Computed values

Ga2AlPAs2 in I-4m2, +2% biaxial strain in the (001) plane | r2SCAN | ΔE vs. the undeformed cell: 6.825 meV atom⁻¹ | mean in-plane stress σ_∥ (positive = tensile): 2.441 GPa
ordered Al0.75Ga0.25N in P3m1, shear strain of +4.5% between the [1-100] and [0001] directions | PET-MAD-S 1.6+D3(BJ) (machine-learned potential) | ΔE vs. the undeformed cell: 7.482 meV atom⁻¹ | shearing stress: 5.018 GPa
Ga4TeSeS2 in P3m1, under biaxial strain of -3% in the (0001) plane | LDA | ΔE vs. the undeformed cell: 16.84 meV atom⁻¹ | mean in-plane stress σ_∥ (positive = tensile): -4.021 GPa
H2PbAlO2F3 in P-1, under biaxial strain of +1.2% in the (001) plane | PBE | ΔE vs. the undeformed cell: 0.768 meV atom⁻¹ | mean in-plane stress σ_∥ (positive = tensile): 0.954 GPa
CaSn in Cmcm, uniaxial [001] strain of +2%, laterally clamped | PET-OMat-S (machine-learned potential) | ΔE vs. the undeformed cell: 2.138 meV atom⁻¹ | applied uniaxial stress (σ > 0 for tension): 1.065 GPa
Mn3NiN in Pm-3m, -0.75% [001] uniaxial strain | SevenNet-l3i5 (machine-learned potential) | ΔE vs. the undeformed cell: 0.230 meV atom⁻¹ | applied uniaxial stress (σ > 0 for tension): -0.890 GPa
CuPt-ordered InAlP2 in R3m, -4.5% biaxial strain in the (0001) plane, other dimensions held | LDA | ΔE vs. the undeformed cell: 58.75 meV atom⁻¹ | mean in-plane stress σ_∥ (positive = tensile): -10.14 GPa
GaIn5N6 in P3m1, +1.5% biaxial strain in the (11-20) plane | PET-MAD-S 1.6 (machine-learned potential) | ΔE vs. the undeformed cell: 5.095 meV atom⁻¹ | mean in-plane stress σ_∥ (positive = tensile): 3.655 GPa
MnBi2Te4 in R-3m, uniaxial [11-20] strain of +4.5%, laterally clamped | PET-OMat-S+D3(BJ) (machine-learned potential) (remark: not the ground state) | ΔE vs. the undeformed cell: 12.00 meV atom⁻¹ | applied uniaxial stress (σ > 0 for tension): 2.643 GPa
Pb4SnS2Te3 in C2/m, under biaxial strain of -1% in the (001) plane | LDA | ΔE vs. the undeformed cell: 2.027 meV atom⁻¹ | mean in-plane stress σ_∥ (positive = tensile): -1.141 GPa
Sn2GeTe3 in P-3m1, +0.8% [1-100] uniaxial strain | PBE | ΔE vs. the undeformed cell: 0.325 meV atom⁻¹ | applied uniaxial stress (σ > 0 for tension): 0.478 GPa
BaSrHf2O6 in P4/mmm, +1% uniaxial strain along [001] | SevenNet-l3i5 (machine-learned potential) | ΔE vs. the undeformed cell: 1.270 meV atom⁻¹ | applied uniaxial stress (σ > 0 for tension): 2.760 GPa